Simulation summary

Rh(111) (clean surface), surface Rh atom (bonded to 9 Rh, and to O of the adsorbate; 0.1 Å above the adsorbate-free surface's top heavy atom; one of 3 alike) beside intact adsorbed O3, coverage = 1.01/nm2 by r²SCAN on r²SCAN+rVV10 geometries (remark: at best metastable, as a reacted form is lower) -> ground-state partial charge on Rh from Bader analysis 0.21 e, Bader charge of Rh with the core hole (hole charge included) 0.06 e, spread of the Rh 3d5/2 initial-state shifts across like atoms (highest minus lowest) 0.28 eV
Rh atom dissolved interstitially in amorphous Ru$_{80}$P$_{20}$, geometry-optimized from the largest cavities, site average by r²SCAN (remark: a learned potential made the glass) -> Q$_B$(Rh) at the TS of the lowest-E$_a$ hop -0.17 e, volume of the Bader basin of Rh at the easiest hop's saddle 14.2 Å^3, magnetic moment of Rh at the saddle point of the lowest-barrier hop 0.0 μ_B, nearest-neighbor distance of Rh at the saddle point of the lowest-barrier hop 2.32 Å
Rh atom dissolved interstitially in amorphous Ni$_{50}$Zr$_{50}$, geometry-optimized from the largest cavities, site average by r²SCAN (remark: a learned potential made the glass) -> Q$_B$(Rh) at the TS of the lowest-E$_a$ hop -1.52 e, volume of the Bader basin of Rh at the easiest hop's saddle 22.0 Å^3, magnetic moment of Rh at the saddle point of the lowest-barrier hop 0.0 μ_B, nearest-neighbor distance of Rh at the saddle point of the lowest-barrier hop 2.45 Å
Rh substituted at the Ta position in non-crystalline Ta$_{39}$Al$_{14}$N$_{47}$, site average by r²SCAN (remark: a learned potential made the glass) -> Bader charge of Rh -0.18 e, V$_{Bader}$(Rh) 18.1 Å^3, μ(Rh) 0.0 μ_B, separation of the rhodium atom from its closest neighbor 2.06 Å
Rh on Ru's site in amorphous Ru50Ta50, mean over sites by r²SCAN (remark: a learned potential made the glass) -> Bader charge of Rh -0.99 e, V$_{Bader}$(Rh) 16.8 Å^3, μ(Rh) 0.0 μ_B, separation of the rhodium atom from its closest neighbor 2.54 Å
an extra Rh atom in amorphous Ru70Ta30, relaxed from the largest voids, mean over sites by r²SCAN (remark: a learned potential made the glass) -> Q$_B$(Rh), relaxed site -0.78 e, volume assigned to rhodium at rest by Bader partitioning of the charge density 16.1 Å^3, magnetic moment on Rh at its relaxed site 0.0 μ_B, separation of the rhodium atom from its closest neighbor in the relaxed state 2.49 Å
one Rh atom on free-standing monolayer 1H-WS2 with a vacancy of one W and all its six S neighbours, where it lands by r²SCAN+rVV10 -> Bader charge of Rh -0.56 e, Hirshfeld magnetic moment of Rh 0.01 μ_B, M$_{tot}$ 1 μ_B, minimum Rh–W distance 2.47 Å
Rh atom dissolved interstitially in amorphous Cu$_{50}$Ta$_{50}$, geometry-optimized from the largest cavities, site average by r²SCAN (remark: a learned potential made the glass) -> Q$_B$(Rh) at the TS of the lowest-E$_a$ hop -1.01 e, volume of the Bader basin of Rh at the easiest hop's saddle 18.0 Å^3, magnetic moment of Rh at the saddle point of the lowest-barrier hop 0.0 μ_B, nearest-neighbor distance of Rh at the saddle point of the lowest-barrier hop 2.39 Å
lone rhodium (Rh) atom on free-standing monolayer hexagonal BN with a single B vacancy whose 3 surrounding atoms are O-substituted, at its landing site by r²SCAN+rVV10 -> Bader charge of Rh 0.20 e, Hirshfeld magnetic moment of Rh 0.99 μ_B, M$_{tot}$ 1 μ_B, minimum Rh–O distance 2.11 Å, minimum Rh–B distance 2.25 Å
Rh atom dissolved interstitially in amorphous Pd$_{80}$Si$_{20}$, geometry-optimized from the largest cavities, site average by r²SCAN (remark: a learned potential made the glass) -> Q$_B$(Rh), relaxed site -0.46 e, volume assigned to rhodium at rest by Bader partitioning of the charge density 16.0 Å^3, magnetic moment on Rh at its relaxed site 0.0 μ_B, separation of the rhodium atom from its closest neighbor in the relaxed state 2.32 Å
interstitial Rh solute atom in hydrogenated amorphous silicon carbonitride SiCN:H (39% H), charge state q = 0, arithmetic mean over cells by r²SCAN (remark: the glass is a bond-switching model) -> Bader charge of Rh in the initial state of the migration -0.35 e, net spin moment at the initial site of the migration path 1 μ_B, nearest-neighbor distance of Rh in the initial state of migration 1.76 Å, elastic strain energy of the glass network at the start of migration 3.40 eV
Rh atom dissolved interstitially in amorphous Mo$_2$C, geometry-optimized from the largest cavities, site average by r²SCAN (remark: a learned potential made the glass) -> Q$_B$(Rh) at the TS of the lowest-E$_a$ hop -0.58 e, volume of the Bader basin of Rh at the easiest hop's saddle 16.6 Å^3, magnetic moment of Rh at the saddle point of the lowest-barrier hop 0.0 μ_B, nearest-neighbor distance of Rh at the saddle point of the lowest-barrier hop 2.25 Å
Rh substituted at the Ru position in non-crystalline Ru$_{50}$Zr$_{50}$, site average by r²SCAN (remark: a learned potential made the glass) -> Bader charge of Rh -1.51 e, V$_{Bader}$(Rh) 21.8 Å^3, μ(Rh) 0.0 μ_B, separation of the rhodium atom from its closest neighbor 2.64 Å